Calculated properties

r2SCAN run on cubic Ge (Fd-3m, #227), interstitial chlorine atom at a 90° Shockley partial dislocation, Burgers vector 1/6⟨112⟩, line along ⟨110⟩, glide plane (111), core structure: glide set, with the double-period reconstruction, one defect per 16.1 Å of line finished: Cl nearest-neighbour distance at the dislocation core (q = -1) = 2.78 Å, Loewdin partial charge of the chlorine atom at the dislocation core, for overall defect charge -1 = -0.32 e, separation between the most favourable binding site and the centre of the dislocation core in charge state -1 = 1.9 Å, percentage excess in Voronoi volume, in the pristine core, at its preferred site in charge state -1 = 3.8 %
r2SCAN with semicore states run on amorphous InGaZnO4 of low density (4.75 g/cm³), O atom (bonded to 1 Ga and 2 Zn at 1.80 to 1.96 Å), defect-free, quenched sample 2 (remark: such values missed their lab check; a learned potential made the glass) finished: C_Q(¹⁷O) = 4.45 MHz
PBEsol ΔSCF on r2SCAN+rVV10 geometries run on hydroxylated wurtzite ZnO(10-10), with 3.0 terminal OH, 3.0 bridging OH and 3.0 H2O per nm², surface O atom (bonded to H and Zn; accepting 2 H bonds from O; level with the surface's top heavy atom; one of 4 alike) finished: O 1s BE (vs. E_vac, one-point calibration to experiment) = 536.18 eV, O 1s binding energy shift relative to the substrate peak = 1.14 eV
PBEsol run on LaAlO3 perovskite, (001) thin film, +1% in-plane biaxial strain, Imma symmetry (remark: not checked against measurements) finished: E(strained) − E(stress-free) = 9.7 meV per formula unit, average in-plane normal stress (positive in tension) = 3.1 GPa
transition-state theory on ωB97M(2)//PBE0-D3(BJ) run on gas-phase reaction ScEt3 → ScHEt2 + C2H4 (remark: not checked against measurements; the saddle lies below the separated products) finished: log10 k∞ (s⁻¹) at 200 °C = 3.3, log10 k∞ (s⁻¹) at 300 °C = 4.9, log10 k∞ (s⁻¹) at 400 °C = 6.1
r2SCAN+rVV10 run on free-standing (110) slab of tetragonal (P42/nmc) ZrO2 with 6 cation layers, indices based on a 3.6 × 3.6 × 5.2 Å unit cell, F substituted for 2 O per 26 Å² on each face, 2 F per O removed (remark: not checked against measurements; it may have no barrier to the lower form; only metastable) finished: in-plane polar displacement of cations relative to anions at the film centre (magnitude) = 0.035 Å, magnitude of the out-of-plane cation–anion polar displacement at the film center = 0.002 Å
harmonic transition-state theory on optB88-vdW//rev-vdW-DF2 run on reaction Ti(N(CH3)2)2(NH3)* → Ti(N(CH3)2)2(NH2)* + H* on N/Ti-terminated TiN(100) (remark: the same calculation in rev-vdW-DF2 missed its lab check on barriers; the barrier may be too low, as DFT didn't follow the whole path) finished: log10 of the forward rate constant in s⁻¹ at 200 °C = 9.2, log10 of the forward rate constant in s⁻¹ at 300 °C = 9.7, log10 of the forward rate constant in s⁻¹ at 400 °C = 10.1, base-10 logarithm of the per-site reverse rate constant in s⁻¹ at 300 °C and unit coverages = 4.9
LAK on r2SCAN geometries run on amorphous In-Ga mixed oxide with a molar In-to-Ga ratio of 1:1, O atom (bonded to 2 In and 1 Ga; 3.90 Å from the defect) at interstitial H (charge -1; as a hydroxyl; nearest metals Ga at 2.4 Å, Ga at 2.5 Å, In at 2.7 Å, In at 2.7 Å and Ga at 2.7 Å) (remark: such values missed their lab check; a learned potential made the glass; metals trap two of the electrons, and in HSE06 such forms are almost never as stable as charge +1; includes a lasting rearrangement of the glass) finished: C_Q(¹⁷O) = 5.33 MHz